compound  space group  case  theory  result
BaYbB2O6  R-3, No. 148  -  SevenNet-0 (machine-learned potential)  bulk modulus K 53 GPa
cubic perovskite BaMoO3  Pm-3m  +1% uniaxial strain along [001]  HSE12s  frequency of the lowest Γ-point optical mode (negative values denote imaginary frequencies) 148.4 1/cm
Ta2Au  I4/mcm, No. 140  -  r2SCAN  c-axis resistivity–mean free path product 11.67 10⁻¹⁶ Ω m²
MgZnPb2As4  I-4  -  PBEsol  cell volume per atom 27.6 Å3/atom